Simulation summary

crystal, symmetry, method, result
Co4MnY, F-43m, r2SCAN meta-GGA, maximum local moment m_max 3.95 μB; Js 1.40 T; magnitude of the spin polarisation P at the Fermi energy 77 %; magnetic energy difference ΔE = E_other − EFM (lowest-energy other order) 99 meV per magnetic atom
Ag2Li4F11, Cm, r2SCAN meta-GGA, maximum local moment m_max 0.42 μB; Js 0.00 T; magnetic energy difference ΔE = E_other − EFM (lowest-energy other order) -19 meV per magnetic atom